| Crystal | Symmetry | Method | Density of states within about 0.4 eV of the Fermi level [states/eV per atom] |
|---|---|---|---|
| monoclinic Hf7ZrC4S2O2 | #6 | OFR2 | 0.265 |